First-principles data

* dysprosium iron telluride Dy6FeTe2 in P-62m: r2SCAN+rVV10 (remark: 4f moments left out) net magnetic moment 0.10 μB per atom
* ZnGaSnSb3 in C2221: r2SCAN+rVV10 net magnetic moment 0.00 μB per atom
* Li2TiO3 in C2/m: r2SCAN net magnetic moment 0.00 μB per atom
* Mg3Ru2 in P4132: r2SCAN shear modulus 55 GPa, Young's modulus 143 GPa